1. an O vacancy near the interface of Al2O3 on GaN(0001), 4.8 Å into the amorphous Al2O3 from interface 1, the Ga face, (0001), of GaN against Al2O3, at a site bonded to 3 Al: HISS (remark: one site in one model; a metastable level in HSE06; not converged with the cell's size; a lower structure may be missing; the same calculation in HSE06 missed its lab check) Fermi level position above the GaN VBM where the stable charge state changes between +2 and +1 3.15 eV
2. CHCHCHCCH* → CHCHCCH* + CH* on hex. MoSi2(10-11) (Si-term.): rev-vdW-DF2 carbon–carbon distance in the transition structure (bond being broken) 1.96 angstrom, modulus of the imaginary harmonic frequency of the transition structure on a rigid slab 476 cm^-1, Bader charge on the adsorbate in the transition state (net) -3.72 e, ZPE correction to the forward barrier -0.10 eV
3. cubic Cu (copper) (Fm-3m), brittle cleavage along a (111) sheet of Hf solutes occupying Cu lattice sites, hafnium sheet concentration 4.52/nm², equivalent to 1 in every 4 primitive planar cells, neutral supercell, split at an interlayer distance of 2.06 Å: RPBE on rescaled r²SCAN geometries (remark: not checked against measurements) change in work of separation per Hf solute atom vs. the undoped crystal, without surface relaxation -0.03 eV, ideal cleavage strength (rigid separation, estimated at the opening where the r2SCAN stress peaks) 16.9 GPa, peak traction change Δσ_max/σ_max,0 relative to the pure crystal (estimated at the r²SCAN peak opening) -2.5 %
4. gas-phase elimination of atomic hydrogen from InHBr⁺ yielding InBr⁺: ωB97M-V//ωB97X-D3(BJ) (remark: not checked against measurements) energy of dissociation at 0 K 2.82 eV
5. monoclinic hafnium dioxide (P21/c), F_{i}, spin magnetic moments of 1 and 0 μB in charge states 0 and -1, respectively, metastable in charge state 0: DFT (r2SCAN) (remark: from an extrapolated curve; such values missed their lab check) energy released on relaxing charge state 0 from the equilibrium geometry of charge state -1 to its own 1.20 eV, electron–phonon coupling strength (Huang–Rhys factor) in charge state 0, from the geometry of charge state -1 36
6. SiI2CH3* decomposition to CH3* + SiI2* on an Si-terminated PtSi(011) slab with axes labelled so that b < a < c: harmonic transition-state theory on rev-vdW-DF2 (remark: this method missed its lab check on barriers) log10(kf/s⁻¹) at 200 °C -0.1, log10(kf/s⁻¹) at 300 °C 2.1, log10(kf/s⁻¹) at 400 °C 3.8, log10 of the reverse reaction rate per site in s⁻¹ at unit coverages and 300 °C -1.1
7. amorphous oxide with a metal composition of In:Ga:Zn = 1:2:1, In atom (neighbours O at 2.07, 2.11, 2.13, 2.17 and 2.23 Å; nearest metal Ga at 3.09 Å; 5.04 Å from the defect) at an O vacancy holding one H (charge 0; as H on metal; the missing O was bonded to 3 In and 1 Ga; nearest metals Ga at 2.2 Å, In at 2.4 Å, In at 2.5 Å, In at 2.6 Å and Zn at 3.1 Å): LAK on r²SCAN geometries (remark: a learned potential made the glass; it may ionize in a larger cell; this form is never the stable one in HSE06) s-projected atomic spin population (PAW sphere) 0.003 electrons, spin-up minus spin-down p occupancy of the atom's PAW sphere 0.000 electrons, d-projected spin population within the atomic PAW sphere 0.000 electrons
8. sapphire (aluminium oxide), Ge_{Al}–H_{i} pair, charge +1, spin 1/2, about C1 symmetry, nucleus: Al with 6 O at 1.83 to 1.99 Å, 3.45 Å from the atom with the most spin: hybrid DFT (HSE06) (remark: this charge is never the stable one; the isotropic part lacks core polarization) ²⁷Al isotropic hyperfine coupling constant 12.2 MHz, ²⁷Al anisotropic hyperfine constant b (A∥ = a + 2b) 1.36 MHz
9. the reaction SiH3CH2CHCH2* → CH2CHCH2* + SiH3* on Si-terminated NiSi2(111): RPBE//rev-vdW-DF2 intrinsic activation energy of the surface step, from the adsorbed reactant 1.26 eV, ETS relative to the gas-phase reactant 1.01 eV
10. amorphous InGaZnO4 (cooled at 270 K/ps), O vacancy (charge +1; the missing O was bonded to 2 In and 1 Ga; nearest metals Ga at 1.3 Å, In at 2.3 Å, In at 3.0 Å, Zn at 3.1 Å and Zn at 3.6 Å): DFT (r2SCAN) (remark: not checked against measurements; a learned potential made the glass; it may ionize in a larger cell; this form is never the stable one in HSE06) RMS field spread σB of the whole In, Ga and H EPR hyperfine pattern about its center of gravity 126.6 mT, standard deviation of the full EPR spectrum due to In, Ga and H hyperfine splittings excluding the largest-contributing nucleus 49.3 mT, spin PR (fraction of the ~170-atom supercell) 0.033
11. overall reaction MoO2I2(g) + 3 HCOOH(g) → Mo(s) + 3 CO2(g) + 2 H2O(g) + 2 HI(g): ωB97M-V with measured sublimation enthalpies (remark: this method missed its lab check) enthalpy of reaction at 298 K -1.47 eV
12. gaseous TaF2, name: tantalum difluoride: ωB97X-D3(BJ) (remark: a ground state's spin is unsure) zero-point vibrational energy (ZPVE) 0.087 eV
13. orthorhombic InNi2Y2 (Cmmm), at the r2SCAN equilibrium geometry, lattice constants ordered c < a < b: LAK G/A (ballistic) across (001) 0.507 ×10¹⁵ S/m², G/A (ballistic) across (100) 0.590 ×10¹⁵ S/m², G/A (ballistic) across (010) 0.271 ×10¹⁵ S/m², G/A (ballistic) across (110) 0.586 ×10¹⁵ S/m², G/A (ballistic) across (101) 0.633 ×10¹⁵ S/m², G/A (ballistic) across (011) 0.508 ×10¹⁵ S/m²
14. dissociative ionization of gaseous ZrCl(NH2)2 to ZrCl(NH2)⁺ + NH2 + 2e⁻ by electron impact: B2GP-PLYP-D3(BJ)//ωB97X-D3(BJ) (remark: not checked against measurements) thermochemical onset at 0 K 11.13 eV
15. amorphous Ga-Zn oxide (Ga:Zn = 1:1), Ga atom (bonded to 4 O and 1 H; to 4 O without the defect; 1.83 Å from the defect) at an O vacancy holding one H (charge -1; as H on metal; the missing O was bonded to 3 Ga; nearest metals Ga at 1.8 Å, Ga at 1.9 Å, Ga at 2.3 Å, Zn at 3.1 Å and Zn at 3.2 Å): DFT (r2SCAN) (remark: not checked against measurements; a learned potential made the glass; metals trap two of the electrons, and in HSE06 such forms are almost never as stable as charge +1; without the cell's charged background, about 0.2 eV higher per unit of positive charge; with the core hole its sign may differ) initial-state Ga 1s binding energy relative to the average for gallium in the defect-free film 0.16 eV, initial-state Ga 1s core-level binding energy shift relative to the same atom in the defect-free structure 0.12 eV
16. interstitial H near the interface of SiO2 on Si0.75Ge0.25(001) strained to Si, d = 2.0 Å from interface 2 into a-SiO2, bonding: 1 O (q = +1), 1 H (q = -1): hybrid DFT (HSE06) (remark: one site in one model; a metastable level; the defect moves or rebonds away from this site; this method missed its lab check; includes rebonding) ΔQ (+1/0) 3.1 amu^½ Å
17. adsorbate-free Cu2O(111), ordered monolayer of the sulfonic acid C10H5F17O3S (R-SO3H → RSO3* + H*, R = 1H,1H,2H,2H-perfluorodecyl, H* on a surface anion), 3.23 molecules/nm², 1 per cell: r²SCAN+rVV10 on rev-vdW-DF2 geometries (remark: not checked against measurements; a non-stoichiometric surface may be more stable; includes a rearrangement of the surface) average reaction energy per adsorbate (uncoated surface and gas as reference, negative = favourable) -3.25 eV
18. amorphous oxide with a metal composition of In:Ga:Zn = 1:3:6, O atom (bonded to 2 In and 1 Ga at 1.83 to 2.31 Å), quenched, defect-free, sample ID 2: HSE06 on r²SCAN geometries (remark: such values missed their lab check; a learned potential made the glass) ¹⁷O quadrupole coupling C_Q (eQV_zz/h) 4.59 MHz
19. Pd5 cluster adsorbed on the bare theta-TaN(0001) surface with Ta termination, minimum-energy configuration found, non-reacted with the surface: RPBE (remark: the same calculation in r2SCAN+rVV10 missed its lab check; a larger cell may hold a lower, longer shape) cluster binding energy per atom vs. separated adatoms on the surface (positive = bound) -0.04 eV, single-atom removal energy, referenced to an isolated adatom on the surface -0.05 eV, cluster binding energy per atom with respect to atoms in vacuum (> 0 if bound) 4.30 eV, energy required to break up into separate 3- and 2-atom clusters on the surface -0.01 eV
20. Ru(0001), with a quarter layer of O in hcp hollows (2×2), surface Ru atom (bonded to 2 H, O and 9 Ru; 1.1 Å below the adsorbate-free surface's top heavy atom) beside reacted AsH3 (split into As (on Ru) and 3 × H (on Ru)), coverage 0.99 per nm²: r²SCAN ΔSCF on r²SCAN+rVV10 geometries (remark: its lab check passed, but had no case like this; other products may be lower) ruthenium 3d5/2 electron binding energy below the Fermi level after calibration against a single experimental peak 280.00 eV, XPS chemical shift of Ru 3d5/2 from the substrate component 0.01 eV, initial-state contribution to the Ru 3d5/2 core-level shift relative to the substrate peak 0.13 eV, final-state term of ΔEB(Ru 3d5/2) relative to the substrate peak -0.12 eV
21. reactant complex of the gas-phase ligand exchange MoOCl3 + SiH3N(CH3)2 → MoO(N(CH3)2)Cl2 + SiH3Cl, spin-1/2 state: r²SCAN-D4//ωB97X-D3(BJ) (remark: not checked against measurements) enthalpy change from the free reactants at 298 K -105.1 kJ/mol
22. a-Si3N4 with coverages of 4.3 nm⁻² for F and 4.3 nm⁻² for NH, etch step (*N)2SiF2 + CH3F(g) → (*N)SiF3 + *N(CH3) (CH3F breaking the Si-N back bond; once the site has reacted with 1 HF), central Si with r(Si–F) = 1.58, 1.58 Å and r(Si–N) = 1.72, 1.74 Å before reaction, scissile bond 1.72 Å, A_cell = 1.16 nm²: rev-vdW-DF2//r²SCAN+rVV10 (remark: not checked against measurements; its edge-sharing tetrahedra may be unusually reactive; one patch of a glass that a learned potential made; one site of one small amorphous model; the surface is metastable, as it has a lower form) energy change on forming the product from the separated reactants -0.91 eV
23. gaseous GeF2(OH)2, name: difluorodihydroxygermane: ωB97M-V//ωB97X-D3(BJ) (remark: not checked against measurements) vertical ionization potential 13.04 eV, ionization energy (adiabatic) 11.98 eV, adiabatic electron affinity (EA_a) 0.77 eV, first VDE of the corresponding monoanion 3.09 eV
24. c-boron nitride, As_{i}, q = +3, n_def = 1 × 10²⁰ cm⁻³, no scattering by free carriers: r²SCAN + T-matrix and Boltzmann transport (remark: this method missed its lab check on dopants that give free carriers; the defect's scattering is probably a little low) κ_lat at 300 K with defect-induced IFC changes alone (defect mass set to zero) 291 W/(m K)